DFT results

r2SCAN+rVV10 run on BaWO3 (Pm-3m) finished: N(E) within ~0.2 eV of E_F = 0.333 states/eV per atom
PBEsol run on V2GeO (Cmmm), at 16 GPa finished: N(E) within ~0.2 eV of E_F = 0.547 states/eV per atom
r2SCAN+D3(BJ) run on LiSc (P4/mmm) (remark: doubtful: it relaxed to a cell whose proportions differ from the given one's by over 8%) finished: N(E) within ~0.2 eV of E_F = 1.224 states/eV per atom, E − E(P4/nmm order, 17% unlike pairs) = 62.91 meV per atom
PBEsol run on BiRuO3 (R3c), +1% biaxial strain in the (11-20) plane finished: N(E) within ~0.2 eV of E_F = 0.644 states/eV per atom, E(ε) − E(0) = 1.281 meV per atom, average in-plane normal stress (+ tensile, − compressive) = 1.825 GPa
WC run on WCu (Pm-3m) finished: N(E) within ~0.2 eV of E_F = 1.077 states/eV per atom, mean magnitude of the group velocity on the Fermi surface = 4.010 10⁵ m/s
PBE run on Ir2NiCoAl4 (Cmmm) finished: N(E) within ~0.2 eV of E_F = 0.406 states/eV per atom
PBEsol run on FeCo (R-3m) finished: N(E) within ~0.2 eV of E_F = 1.125 states/eV per atom, mean magnitude of the group velocity on the Fermi surface = 2.803 10⁵ m/s, spin polarisation of the electronic states near the Fermi level = -65.62 %, maximum local spin moment = 2.568 μ_B; vs lab value: Fe0.5Co0.5 (alloy): ordered moment 2.9 μB (for Fe, neutron diffraction)
LDA run on ZrCr4N5 (I4/mmm) finished: N(E) within ~0.2 eV of E_F = 0.840 states/eV per atom, spin polarisation of the electronic states near the Fermi level = 26.95 %, maximum local spin moment = 1.892 μ_B
optB86b-vdW run on HfPtS2Te2, two-dimensional crystal, +3% uniaxial strain in its plane, at right angles to a shortest lattice vector, other dimensions held (remark: doubtful) finished: N(E) within ~0.2 eV of E_F = 0.215 states/eV per atom
MS2 run on cubic perovskite BaFeO3 finished: N(E) within ~0.2 eV of E_F = 0.221 states/eV per atom, spin polarisation of the electronic states near the Fermi level = -22.71 %
r2SCAN run on SrCaTa2O6 (Imm2), -2.4% biaxial strain in the (001) plane finished: N(E) within ~0.2 eV of E_F = 0.275 states/eV per atom, E(ε) − E(0) = 13.96 meV per atom, average in-plane normal stress (+ tensile, − compressive) = -7.224 GPa
r2SCAN run on Zn2PCl (P-6m2) finished: N(E) within ~0.2 eV of E_F = 0.121 states/eV per atom
PBE run on ordered Hf0.25Zr0.75N (Pm-3m) finished: N(E) within ~0.2 eV of E_F = 0.333 states/eV per atom
PBE run on NdGa (Cmcm), +2% biaxial strain in the (010) plane finished: N(E) within ~0.2 eV of E_F = 2.460 states/eV per atom, mean magnitude of the group velocity on the Fermi surface = 1.122 10⁵ m/s, spin polarisation of the electronic states near the Fermi level = 53.15 %, maximum local spin moment = 3.136 μ_B, E(ε) − E(0) = 3.754 meV per atom, average in-plane normal stress (+ tensile, − compressive) = 1.196 GPa
PBE run on SiC (P63/mmc) finished: N(E) within ~0.2 eV of E_F = 0.117 states/eV per atom, energy difference ΔE with respect to the P3m1 phase = 558.7 meV per atom
PW91 run on PtNi3Ge4 (P4/mmm), at 10 GPa finished: N(E) within ~0.2 eV of E_F = 0.475 states/eV per atom
LDA run on Mg2PtLi (P63/mmc), on the lattice of Mg2PtPb finished: N(E) within ~0.2 eV of E_F = 0.401 states/eV per atom
rev-vdW-DF2 run on CoNiGeSi (Pmn21) finished: N(E) within ~0.2 eV of E_F = 0.370 states/eV per atom
PBEsol run on B2 AlRu finished: N(E) within ~0.2 eV of E_F = 0.778 states/eV per atom, mean magnitude of the group velocity on the Fermi surface = 5.671 10⁵ m/s
PBE run on Ge3C (P-4m2), +1.2% biaxial strain in the (110) plane finished: N(E) within ~0.2 eV of E_F = 0.078 states/eV per atom
PBEsol run on WNb (Cmmm) finished: N(E) within ~0.2 eV of E_F = 0.652 states/eV per atom, mean magnitude of the group velocity on the Fermi surface = 7.227 10⁵ m/s
r2SCAN run on Ag3Sn (P-6m2) (remark: doubtful) finished: N(E) within ~0.2 eV of E_F = 0.288 states/eV per atom, mean magnitude of the group velocity on the Fermi surface = 11.23 10⁵ m/s
rSCAN run on NbSnSe2Te2 (P2/m) finished: N(E) within ~0.2 eV of E_F = 0.431 states/eV per atom
PBE run on Cu3Au-type PtNi3 finished: N(E) within ~0.2 eV of E_F = 1.596 states/eV per atom, mean magnitude of the group velocity on the Fermi surface = 2.239 10⁵ m/s, spin polarisation of the electronic states near the Fermi level = -69.66 %, maximum local spin moment = 0.696 μ_B
PBEsol run on BaCuTiO4 (I4mm), at 6 GPa finished: N(E) within ~0.2 eV of E_F = 0.091 states/eV per atom
r2SCAN run on Co2InAs (P21), on the lattice of Co2InSb (remark: doubtful: the average over energy may be far from the value at the Fermi level itself, and can even change the other way) finished: N(E) within ~0.2 eV of E_F = 0.486 states/eV per atom
PBE+SOC run on InNaO (P4/mmm), +0.75% biaxial strain in the (001) plane finished: N(E) within ~0.2 eV of E_F = 0.221 states/eV per atom, mean magnitude of the group velocity on the Fermi surface = 5.141 10⁵ m/s
PBE run on LiMo3O4 (Cmmm), at 20 GPa finished: N(E) within ~0.2 eV of E_F = 0.465 states/eV per atom
PBE run on ordered Zr0.25Hf0.75Si (Pm), at 2 GPa finished: N(E) within ~0.2 eV of E_F = 0.226 states/eV per atom
PBEsol run on TiReS2Se2, two-dimensional crystal finished: N(E) within ~0.2 eV of E_F = 0.342 states/eV per atom
r2SCAN run on RuIr (P-6m2) finished: N(E) within ~0.2 eV of E_F = 0.906 states/eV per atom, mean magnitude of the group velocity on the Fermi surface = 5.388 10⁵ m/s
vdW-DF run on TiSi2C2Sn (P3m1), at 2 GPa finished: N(E) within ~0.2 eV of E_F = 0.408 states/eV per atom, maximum local spin moment = 0.205 μ_B